HSEsol+SOC predicts that the Au3Ag4In2 (100) surface [C2/m] (film 8.8 angstroms in thickness) has a work function Φ of 4.26 eV.